DFT results

| Compound | Space group | Method | Remark | E<sub>form</sub> [eV per atom] |
|---|---|---|---|---|
| CuInSSe | I2<sub>1</sub>2<sub>1</sub>2<sub>1</sub> | PBEsol+D3 | doubtful: it includes the strain energy of another functional's geometry | -0.48 |